Calculated properties

Within SevenNet-l3i5 (machine-learned potential), Rb2Sn2O5 (space group P4/mmm) is found to have a bulk modulus of 75 GPa.
fluorite-type BaBr₂ was studied in GGA-PBE, where its bulk modulus equals 24 GPa. In experiments on BaBr2 (Pnma), the bulk modulus is 38.6 GPa.